Computed values

Task: estimate the HSE06 with spin–orbit coupling result for Si/Si0.09375Ge0.90625 on Si(001).
Answer: electron barrier from the first layer into the second 0.343 eV, hole barrier from the first layer into the second -0.953 eV, calculated first layer's gap 1.12 eV and calculated second layer's gap 0.513 eV